bare amorphous Al2O3, etch step CH3Cl(g) → CH3 (on 1 O) + Cl (on 1 Al), with the surface's O-Al and O-Al formed, and O-Al parted (CH3Cl breaking its C-Cl bond), 1.11 nm² cell | r²SCAN+rVV10 (remark: one patch of a glass that a learned potential made; charges from the smooth valence density) | net charge of the gas-derived atoms at the transition state from Bader analysis -0.10 e | total Bader charge Q of the gas-derived atoms in the adsorbed-product structure -0.21 e